{"compound": "UCdO4", "space_group": "Cmmm", "system": "neutral vacant Cd site (Va_Cd), pure-element reservoirs, 24-atom supercell", "method": "MACE-MPA-0 (machine-learned potential)", "energy of formation [eV]": 4.7}
{"compound": "Hf2S3Se", "space_group": "Pm", "system": "neutral Hf interstitial (Hf_i), pure-element reservoirs, 24-atom supercell", "method": "PET-MAD-S 1.6+D3(BJ) (machine-learned potential)", "energy of formation [eV]": -1.3}
{"compound": "Ba2MgCu3As4", "space_group": "P-4m2", "system": "neutral interstitial C atom (C_i), pure-element reservoirs, 30-atom supercell", "method": "PET-OMAD-S (machine-learned potential)", "energy of formation [eV]": 3.5}
{"compound": "Ir3Ni5Si8", "space_group": "Cm", "system": "neutral vacant Ir site (Va_Ir) (6-fold site), pure-element reservoirs, 32-atom supercell", "method": "HSE06", "remark": "doubtful: it includes the strain energy of another functional's geometry", "energy of formation [eV]": 3.0}
{"compound": "MnPt2Se6", "system": "neutral Se vacancy (next to 1 Mn and 2 Pt) in a sheet, 27-atom cell, from the pure elements", "method": "PBEsol", "energy of formation [eV]": 1.8}
{"compound": "NaAgV2O4F4", "space_group": "P2/c", "system": "neutral vacant Ag site (Va_Ag), pure-element reservoirs, 48-atom supercell", "method": "r2SCAN", "energy of formation [eV]": 1.7}
{"compound": "Zr5AlSn2", "space_group": "C2/c", "system": "neutral Zr interstitial (Zr_i), pure-element reservoirs, 32-atom supercell", "method": "MS-B86bl", "remark": "doubtful: it includes the strain energy of another functional's geometry", "energy of formation [eV]": 3.4}
{"compound": "TiNi6Ge", "space_group": "P4/mmm", "system": "neutral Ge vacancy, 32-atom cell, from the pure elements", "method": "PBEsol", "energy of formation [eV]": 3.1}
{"compound": "ZrTaC2", "space_group": "R-3m", "system": "neutral C vacancy (next to 6 Ta), 32-atom cell, from the pure elements", "method": "PBEsol", "energy of formation [eV]": 0.7}
{"compound": "Mg4SnSiO8", "space_group": "P3m1", "system": "neutral vacant O site (Va_O) (site 3 of 4), pure-element reservoirs, 42-atom supercell", "method": "MACE-MPA-0 (machine-learned potential)", "energy of formation [eV]": 6.7}
{"compound": "Ga2Al2P3As", "space_group": "Pm", "system": "neutral Ga interstitial (Ga_i), pure-element reservoirs, 32-atom supercell", "method": "TM", "remark": "doubtful: it includes the strain energy of another functional's geometry", "energy of formation [eV]": 2.9}
{"compound": "CaAg5In", "space_group": "I-4m2", "system": "neutral vacant In site (Va_In), pure-element reservoirs, 28-atom supercell", "method": "PBEsol", "energy of formation [eV]": 1.6}
{"compound": "Pt4PdS8", "space_group": "R-3m", "system": "neutral Pd interstitial (Pd_i), pure-element reservoirs, 26-atom supercell", "method": "r2SCAN", "energy of formation [eV]": 0.1}
{"compound": "Al4Ti2C5", "space_group": "R-3m", "system": "neutral vacant Ti site (Va_Ti), pure-element reservoirs, 33-atom supercell", "method": "SCAN", "remark": "doubtful: it includes the strain energy of another functional's geometry", "energy of formation [eV]": 8.1}
{"compound": "In3Al3P5Sb", "space_group": "Cm", "system": "neutral vacant P site (Va_P) (site 4 of 5), pure-element reservoirs, 36-atom supercell", "method": "HSE06", "remark": "doubtful: it includes the strain energy of another functional's geometry", "energy of formation [eV]": 3.6}
{"compound": "Mg2Ti3AlS8", "space_group": "R-3m", "system": "neutral Mg antisite on the Ti site (Mg_Ti), pure-element reservoirs, 28-atom supercell", "method": "SevenNet-0 (machine-learned potential)", "energy of formation [eV]": 0.0}
{"compound": "In2Al3P5", "space_group": "Cm", "system": "neutral vacant Al site (Va_Al) (site 2 of 3), pure-element reservoirs, 30-atom supercell", "method": "PBEsol", "remark": "doubtful", "energy of formation [eV]": 5.0}
{"compound": "TiNbAu", "space_group": "P4/nmm", "system": "neutral Au-on-Nb antisite, 24-atom cell, from the pure elements", "method": "r2SCAN+SOC", "remark": "doubtful: it includes the strain energy of another functional's geometry", "energy of formation [eV]": -0.4}
{"compound": "Ta3Cu2", "space_group": "I4/mmm", "system": "neutral Cu vacancy, 25-atom cell, Cu-rich", "method": "r2SCAN+SOC", "remark": "doubtful: it includes the strain energy of another functional's geometry", "energy of formation [eV]": 1.6}
{"compound": "SrHfV2O8", "space_group": "P-1", "system": "neutral O vacancy (site 2 of 3), 36-atom cell, from the pure elements", "method": "r2SCAN", "energy of formation [eV]": 4.9}
{"compound": "SrPd2Bi2", "space_group": "P-1", "system": "neutral vacant Sr site (Va_Sr), pure-element reservoirs, 30-atom supercell", "method": "PBEsol", "energy of formation [eV]": 3.3}
{"compound": "Ag2Cu3Al8", "space_group": "Cmmm", "system": "neutral Ag-on-Cu antisite (14-fold site), 26-atom cell, from the pure elements", "method": "WC", "remark": "doubtful: it includes the strain energy of another functional's geometry", "energy of formation [eV]": 0.6}
{"compound": "CrNbCN", "space_group": "R3m", "system": "neutral Cr antisite on the Nb site (Cr_Nb), pure-element reservoirs, 28-atom supercell", "method": "r2SCAN", "energy of formation [eV]": 1.4}
{"compound": "K2PdO2", "space_group": "Cmc21", "system": "neutral vacant Pd site (Va_Pd), pure-element reservoirs, 30-atom supercell", "method": "MACE-MPA-0 (machine-learned potential)", "energy of formation [eV]": 1.4}